Calculated properties

crystal  space group  theory  theoretical excess of the least direct gap over the band gap in TASK [eV]
tetragonal perovskite SrHfO3  -  TASK  0.06
monoclinic Cs4HfO4  #14  TASK  0.09
orthorhombic SiP  #36  TASK  0.11
tetragonal Al2GeS  #122  TASK  0.36
Ba3ZnTa2O9  P-3m1  TASK  0.17
monoclinic Zn3Ta2O8  #15  TASK  0.03
monoclinic Ag2CdSnSeS3  #8  TASK  0.00
Lu2MgS4  Fd-3m  TASK  0.00
BaCaMgAs2  Cmc21  TASK  0.18
Sr2Ti3O8  C2/m  TASK  0.11
trigonal AlSiO3  #162  TASK  0.36
monoclinic Sr6Y2Al4O15  #5  TASK  0.06
rhombohedral SnP2Se6  #146  TASK  0.14
monoclinic MgCd2Te3  #9  TASK  0.00
tetragonal BeZnSi2P4  #82  TASK  0.03
BaAg2O2  I41/amd  TASK  0.00
trigonal Rb3V5O14  #157  TASK  0.06
CdZn4O5  I-4m2  TASK  0.00
orthorhombic Cu2MgSiS4  #31  TASK  0.11
Ruddlesden-Popper Ba2SnO4  #139  TASK  0.36
Zn4Ta2O9  P-3c1  TASK  0.07
ottemannite Sn2S3  Pnma  TASK  0.12
Si2Se3  Pnma  TASK  0.07
monoclinic RbLiTiF6  #14  TASK  0.00
Sr2Sn3O8  P63mc  TASK  0.12
tetragonal ordered MgSn0.5Si0.5N2  #121  TASK  0.57
Rb2PtO2  Immm  TASK  0.17
Al2SiTe  I-42d  TASK  0.00
tetragonal Ag2HgSnTe4  #121  TASK  0.00
Cu2CdGeSeS3  Cm  TASK  0.00
chalcopyrite MgSiAs2  -  TASK  0.00
rhombohedral ordered Ba0.8Sr0.2O  #166  TASK  0.00